Calculated properties

reaction CoCp(CO)2* → Co(cyclo[CCHCHCHCH])(CO)2* + H* on Si-terminated CoSi2(111) precovered with 6.1 Co per nm², surface cell area 1.49 nm² | RPBE//rev-vdW-DF2 (remark: an adsorbed state may be short-lived; it may split as it lands) | activation barrier relative to the adsorbed reactant 0.62 eV